Calculated properties

compound	space group	theory	computed band gap [eV]
KCu2AsS4	P3_121, #152	HSE06	2.08